Computed values

optB86b-vdW on r²SCAN geometries predicts that dissolved Mo in IrSi (space group Pnma) (rich limits set by the pure elements or spontaneous vacancies, ignoring other compounds) (remark: not checked against measurements) has an equilibrium activation energy of diffusion as an interstitial, from its most stable site (Ir-rich) of 3.34 eV and an equilibrium activation energy of diffusion as an interstitial, from its most stable site (Si-rich) of 4.37 eV.
PBEsol on r²SCAN geometries predicts that Ir impurity in TiB2 (space group P6/mmm) (element-rich limits at μi = μi(pure element) or where a vacancy formation energy reaches zero, other compounds neglected) (remark: not checked against measurements; may not be converged with the cell's size; this route is in doubt) has an equilibrium activation energy of diffusion as an interstitial, from its most stable site (Ti-rich) of 6.98 eV and an equilibrium activation energy of diffusion as an interstitial, from its most stable site (B-rich) of 10.14 eV.
PBEsol on r²SCAN geometries predicts that Rh impurity in Ta2C (space group P-3m1) (element-rich limits at μi = μi(pure element) or where a vacancy formation energy reaches zero, other compounds neglected) (remark: not checked against measurements) has an equilibrium activation energy of diffusion as an interstitial, from its most stable site (Ta-rich) of 6.63 eV and an equilibrium activation energy of diffusion as an interstitial, from its most stable site (C-rich) of 7.63 eV.
PBEsol on r²SCAN geometries gives Ta impurity in W2C (space group P-31m) (element-rich limits at μi = μi(pure element) or where a vacancy formation energy reaches zero, other compounds neglected) (remark: not checked against measurements) an equilibrium activation energy of diffusion as an interstitial, from its most stable site (W-rich) of 8.30 eV and an equilibrium activation energy of diffusion as an interstitial, from its most stable site (C-rich) of 8.40 eV.
optB86b-vdW on r²SCAN geometries gives dissolved Ge in HfN (space group Fm-3m) (rich limits set by the pure elements or spontaneous vacancies, ignoring other compounds) (remark: not checked against measurements) an equilibrium activation energy of diffusion as an interstitial, from its most stable site (Hf-rich) of 8.92 eV and an equilibrium activation energy of diffusion as an interstitial, from its most stable site (N-rich) of 8.70 eV.
DFT (r2SCAN) gives Sn impurity in Ni2Si (space group Pnma) (element-rich limits at μi = μi(pure element) or where a vacancy formation energy reaches zero, other compounds neglected) (remark: not checked against measurements; this route is in doubt) an equilibrium activation energy of diffusion as an interstitial, from its most stable site (Ni-rich) of 7.05 eV and an equilibrium activation energy of diffusion as an interstitial, from its most stable site (Si-rich) of 5.47 eV.
RPBE on r²SCAN geometries predicts that Ta impurity in Pd2Si (space group P-62m) (element-rich limits at μi = μi(pure element) or where a vacancy formation energy reaches zero, other compounds neglected) (remark: not checked against measurements) has an equilibrium activation energy of diffusion as an interstitial, from its most stable site (Pd-rich) of 3.75 eV and an equilibrium activation energy of diffusion as an interstitial, from its most stable site (Si-rich) of 3.32 eV.
PBEsol on r²SCAN geometries predicts that dissolved Ga in Mo2C (space group Pbcn) (rich limits set by the pure elements or spontaneous vacancies, ignoring other compounds) (remark: not checked against measurements) has an equilibrium activation energy of diffusion as an interstitial, from its most stable site (Mo-rich) of 4.07 eV and an equilibrium activation energy of diffusion as an interstitial, from its most stable site (C-rich) of 4.38 eV.
DFT (r2SCAN) gives Ni impurity in Ti (space group P63/mmc) (remark: this method missed its lab check) an equilibrium activation energy of diffusion as an interstitial, from its most stable site of 1.22 eV.
RPBE on r²SCAN geometries gives Ag impurity in IrO2 (space group P42/mnm) (element-rich limits at μi = μi(pure element) or where a vacancy formation energy reaches zero, other compounds neglected) (remark: not checked against measurements; this route is in doubt) an equilibrium activation energy of diffusion as an interstitial, from its most stable site (Ir-rich) of 3.35 eV and an equilibrium activation energy of diffusion as an interstitial, from its most stable site (O-rich) of 5.18 eV.
optB86b-vdW on r²SCAN geometries gives Ge impurity in Ta4N5 (space group I4/m) (element-rich limits at μi = μi(pure element) or where a vacancy formation energy reaches zero, other compounds neglected) (remark: not checked against measurements; this route is in doubt) an equilibrium activation energy of diffusion as an interstitial, from its most stable site (Ta-rich) of 4.99 eV and an equilibrium activation energy of diffusion as an interstitial, from its most stable site (N-rich) of 6.10 eV.
optB86b-vdW on r²SCAN geometries gives dissolved Ni in TiSi (space group Pnma) (rich limits set by the pure elements or spontaneous vacancies, ignoring other compounds) (remark: not checked against measurements) an equilibrium activation energy of diffusion as an interstitial, from its most stable site (Ti-rich) of 4.03 eV and an equilibrium activation energy of diffusion as an interstitial, from its most stable site (Si-rich) of 2.60 eV.
RPBE on r²SCAN geometries predicts that Rh impurity in Ti2N (space group P42/mnm) (element-rich limits at μi = μi(pure element) or where a vacancy formation energy reaches zero, other compounds neglected) (remark: not checked against measurements) has an equilibrium activation energy of diffusion as an interstitial, from its most stable site (Ti-rich) of 1.93 eV and an equilibrium activation energy of diffusion as an interstitial, from its most stable site (N-rich) of 3.70 eV.
PBEsol on r²SCAN geometries gives Li impurity in TiC (space group Fm-3m) (element-rich limits at μi = μi(pure element) or where a vacancy formation energy reaches zero, other compounds neglected) (remark: not checked against measurements) an equilibrium activation energy of diffusion as an interstitial, from its most stable site (Ti-rich) of 1.55 eV and an equilibrium activation energy of diffusion as an interstitial, from its most stable site (C-rich) of 1.55 eV.
PBEsol on r²SCAN geometries gives dissolved Ir in NbN (space group P-6m2) (rich limits set by the pure elements or spontaneous vacancies, ignoring other compounds) (remark: not checked against measurements) an equilibrium activation energy of diffusion as an interstitial, from its most stable site (Nb-rich) of 8.65 eV and an equilibrium activation energy of diffusion as an interstitial, from its most stable site (N-rich) of 11.32 eV.
DFT (r2SCAN) gives dissolved Ti in MoP (space group P-6m2) (rich limits set by the pure elements or spontaneous vacancies, ignoring other compounds) (remark: not checked against measurements) an equilibrium activation energy of diffusion as an interstitial, from its most stable site (Mo-rich) of 7.22 eV and an equilibrium activation energy of diffusion as an interstitial, from its most stable site (P-rich) of 8.63 eV.